Calculated properties

According to PBEsol, BaPdLiGa [R3m] (remark: without LO-TO splitting) has a highest zone-center phonon frequency of 372 cm-1. At the rVV10 level, Ca2HgNBi [P4/mmm] shows a density of states within about 0.2 eV of the Fermi level of 0.339 states/eV per atom. According to WC, RuRh2Pt [I-4m2] (+0.5% [001] uniaxial strain) has a density of states within about 0.2 eV of the Fermi level of 1.197 states/eV per atom, a mean Fermi velocity of 4.442 10⁵ m/s, an energy relative to the unstrained cell of 0.315 meV/atom and a uniaxial stress, positive in tension of 1.682 GPa. At the AK13 level, Na2TlPSe4 [I-42m] (at 4 GPa) shows a mean electronic relative permittivity of 4.990, a long-wavelength refractive index (mean over directions) of 2.234 and a birefringence (extraordinary less ordinary index) of 0.109. According to LAK, anatase hafnium dioxide (remark: doubtful: it includes the strain energy of another functional's geometry) has an energy relative to the Pca21 structure of -25.24 meV/atom. According to vdW-DF-C09, Rb2LiBi [Cmcm] (-1% biaxial strain in the (001) plane) has an energy relative to the unstrained cell of 0.765 meV/atom and a mean in-plane stress, positive in tension of -0.317 GPa. At the HSE06 level, La2YO3 [P-3m1] (-1.2% biaxial strain in the (0001) plane) shows a theoretical band gap of 0.00 eV. At the HLE16 level, CuC2NH2Br [P-1] shows a theoretical smallest direct gap of 1.481 eV.